{"compound": "RbC2O2", "space_group": "C2/m", "system": "on the lattice of CsC2O2", "method": "DFT-r2SCAN", "lowest q = 0 optical phonon frequency ν_opt (minus sign if imaginary) [cm-1]": 42.47, "average electronic part of the relative permittivity": 2.381, "direction-averaged n(0)": 1.543}
{"compound": "tetragonal AlWMo2", "space_group": "P4/mmm, No. 123", "method": "DFT-PBEsol", "compression modulus [GPa]": 236}
{"compound": "trigonal Cd2OTe", "space_group": "P3m1, No. 156", "system": "1 GPa", "method": "DFT-HSE06", "volume [A^3/atom]": 24.1}
{"compound": "monoclinic Ti2SiGe", "space_group": "P2/m, No. 10", "method": "PBEsol+DMFT", "largest long-lived d-shell local moment in the paramagnetic state [μ_B]": 0.090, "instantaneous d-shell moment (maximum over sites) [μ_B]": 1.613, "mass enhancement m*/m": 1.149}
{"compound": "tetragonal Ca4AsSeSCl", "space_group": "I-4m2, No. 119", "system": "uniaxial [100] strain of +1%, laterally clamped", "method": "DFT-r2SCAN", "remark": "without LO-TO splitting", "highest phonon wavenumber at q = 0 (without LO–TO splitting) [cm-1]": 229}
{"compound": "trigonal Sr3OS2", "space_group": "P-3m1, No. 164", "method": "DFT (LDA)", "ΘD (elastic) [K]": 352.4}
{"compound": "tetragonal Hf2N2O", "space_group": "I4/mmm, No. 139", "method": "DFT (LDA)", "volume [A^3/atom]": 16.8}
{"compound": "trigonal BeCaPH", "space_group": "P3m1, No. 156", "method": "DFT-HSE06", "remark": "without LO-TO splitting", "highest phonon wavenumber at q = 0 (without LO–TO splitting) [cm-1]": 1448}
{"compound": "tetragonal MnYSi", "space_group": "P4/nmm, No. 129", "system": "fixed LaMnSi cell", "method": "HSEsol", "DOS near EF (about ±0.2 eV) [states/eV per atom]": 0.467, "spin polarization P close to the Fermi level [%]": -58.40, "largest single-site spin moment (m_max) [μ_B]": 3.915}
{"compound": "monoclinic Ga5P4Sb", "space_group": "Cm, No. 8", "method": "DFT-HSE06", "calculated minimum direct band gap [eV]": 1.570}
{"compound": "HfSn2", "space_group": "Cmcm", "system": "-0.75% biaxial strain in the (001) plane", "method": "MACE-MPA-0 (machine-learned potential)", "lowest q = 0 optical phonon frequency ν_opt (minus sign if imaginary) [cm-1]": 64.75}
{"compound": "monoclinic ZnTa2O6 (zinc tantalate)", "space_group": "C2/m, No. 12", "method": "DFT-r2SCAN", "remark": "doubtful", "orientationally averaged effective hole mass (harmonic average) [m₀]": 1.886}
{"compound": "trigonal Sr2CN2F2", "space_group": "P-3m1, No. 164", "system": "uniaxial [1-100] strain of +1%, laterally clamped", "method": "optPBE-vdW", "lowest q = 0 optical phonon frequency ν_opt (minus sign if imaginary) [cm-1]": 67.21}
{"compound": "monoclinic Ti4S3O3", "space_group": "C2, No. 5", "method": "DFT-HSE06", "magnetic moment per atom [Bohr magnetons per atom]": 0.40}
{"compound": "tetragonal RhIrSrB2", "space_group": "I-4m2, No. 119", "method": "DFT-r2SCAN", "density [g/cm³]": 8.300, "average nearest-neighbor distance ⟨dNN⟩ [Å]": 2.345, "lattice parameter a [Å]": 3.905, "lattice parameter c [Å]": 10.61, "average of the 4 shortest interatomic distances from the Rh site [Å]": 2.108}
{"compound": "orthorhombic FeAs2 (iron diarsenide)", "space_group": "Pnnm, No. 58", "system": "8 GPa", "method": "DFT-r2SCAN", "Hill-averaged shear modulus GH [GPa]": 142.2, "E_Hill [GPa]": 340.8, "Hill-averaged Poisson ratio": 0.199, "longitudinal wave speed cL in a polycrystal [km s⁻¹]": 6.887, "transverse sound velocity vt of the polycrystalline aggregate [km s⁻¹]": 4.223}